{"formula": "Fe2MgO4(311) surface", "sg": "Fd-3m, cubic", "xc": "DFT (r2SCAN)", "remark": "may be polar", "surface energy [J/m²]": 1.36}
{"formula": "Ca2BiScO6", "sg": "P21/c", "case": "(111) surface", "xc": "DFT (r2SCAN)", "surface energy [J/m²]": 1.29}
{"formula": "GaTi4C2(10-11) surface", "sg": "P6_3/mmc, hexagonal", "xc": "r2SCAN+rVV10", "surface energy [J/m²]": 2.48}
{"formula": "RuNi3Si2(100) surface", "sg": "P2_1/m, monoclinic", "case": "without spin polarization", "xc": "DFT (r2SCAN)", "surface energy [J/m²]": 2.11}
{"formula": "Mg2Ni2Ga", "sg": "C2/c", "case": "(11-1) surface, no spin", "xc": "DFT (r2SCAN)", "surface energy [J/m²]": 1.32}
{"formula": "Cu2BaKTe4(103) surface", "sg": "I4mm, tetragonal", "xc": "r2SCAN+rVV10", "surface energy [J/m²]": 0.47}
{"formula": "Rh4Sc5Si6(012) surface", "sg": "Immm, orthorhombic", "xc": "r2SCAN+rVV10", "surface energy [J/m²]": 1.93}
{"formula": "Be3Fe(110) surface", "sg": "Pm-3m, cubic", "xc": "DFT (r2SCAN)", "surface energy [J/m²]": 3.05}